Calculated properties

With DFT (PBEsol), we obtain for the (100) surface of SrZn3 (space group Pmmn) (10.7 Å film) a work function of 3.54 eV.
With DFT (PBEsol), we obtain for a neutral Pt-on-Ni antisite defect (Pt_Ni) (site 2 of 3) in Ge4 Ni3 Pt1 Ru3 (space group P3m1, No. 156) (33-atom cell, chemical potentials of the pure elements) a formation energy of 0.42 eV.
Calculations on a Si-for-Ge substitution (Si_Ge) in C11b MoGe2 (1/18 substitution) with r2SCAN+D3(BJ) yield a density of states within about 0.4 eV of the Fermi level of 0.186 states/eV per atom.
With r2SCAN+D3(BJ)-ATM, we obtain for CaIr2O6 (space group P-31m) a volume of 12.8 Å³/atom.
With DFT (PBEsol), we obtain for Nb8 Ni3 Pt1 (space group C2/m, No. 12) a formation energy of -0.19 eV/atom.
Calculations on the (10-11) surface of Mg6Pt2Ag (space group P-3m1) (7.2 Å film) with DFT (PBEsol) yield a surface energy of 0.93 J/m2.
With rev-vdW-DF2, we obtain for the (001) surface of Ca1 In2 Ni2 (space group C2/m, No. 12) (slab thickness = 9.7 Å) (remark: doubtful) a density of states within about 0.2 eV of the Fermi level of 0.668 states/eV per atom.
Calculations on the (100) surface of Mo1 O6 Ti1 V1 (space group P42nm, No. 102) (slab thickness = 9.4 Å) with HISS (remark: doubtful: this k-mesh is coarse for a metal) yield an electron affinity of 5.41 eV.